Computed values

With HSE06+D3(BJ), we obtain for SbAsO2F2 (P1) (remark: doubtful: it includes the strain energy of another functional's geometry) an AsOF–SbOF mixing energy (P21 endmembers as reference) of -4.734 meV/atom.